Simulation summary

| Compound | Symmetry | System | Method | Remark | Result |
|---|---|---|---|---|---|
| α-alumina | - | H_{i}–Hf_{Al}, total magnetic moment 0 μB for q = 0 and 1 μB for q = -1 | DD-r²SCAN | - | E(-1/0) - E_VBM 8.60 eV; E_CBM - E(-1/0) 1.55 eV |
| monoclinic HfO2 | P21/c | Ca on Hf's site next to W on Hf's site, in its lowest form at each charge | DFT (r2SCAN) | not checked against measurements | E(-1/0) - E_VBM 2.72 eV; rate of change with pressure of E_T − E_V for the (0/-1) level 11 meV/GPa; pressure coefficient of E_C − ε(0/-1) -6 meV/GPa |
| 4H-SiC | P63mc | Cl on C's site next to vanadium (V, which isn't a vacancy) on Si's site, on the quasi-cubic site of C and the quasi-cubic site of Si, net spin 2 μB at charge +2 and 3 μB at charge +1 | hybrid DFT (HSE06) | the spin is unsure | E(+1/+2) - E_VBM 2.24 eV; E_CBM - E(+1/+2) 0.90 eV |
| wurtzite AlN | P63mc | Sc on Al's site next to a vacancy of Al, net spin 2 μB at charge -1 and 1 μB at charge -2 | hybrid DFT (HSE06) | - | E(-2/-1) - E_VBM 2.39 eV; E_CBM - E(-2/-1) 3.20 eV |